Calculated properties

At the binary-encounter-Bethe (BEB) theory on Hartree-Fock orbitals with an ωB97M-V threshold level, gaseous Pt(MeCp)Me2(NH2) (name: amidodimethyl(methylcyclopentadienyl)platinum) (remark: not checked against measurements) shows a peak electron-impact TICS of 27.8 Å² and an incident electron energy at maximum ionization cross section of 76 eV. At the binary-encounter-Bethe (BEB) theory on G0W0 levels//ωB97X-D3(BJ) level, gaseous BH2(OiPr) (name: isopropoxyborane) (remark: this method missed its lab check) shows a peak electron-impact TICS of 12.6 Å². According to binary-encounter-Bethe (BEB) theory on G0W0 levels//ωB97X-D3(BJ), gaseous CFI2 (name: fluorodiiodomethyl radical) (remark: this method missed its lab check) has a peak electron-impact TICS of 13.3 Å². According to binary-encounter-Bethe (BEB) theory on G0W0 levels//ωB97X-D3(BJ), gaseous SnH2(OMe)2 (name: dihydridodimethoxotin) (remark: this method missed its lab check) has a peak electron-impact TICS of 14.3 Å².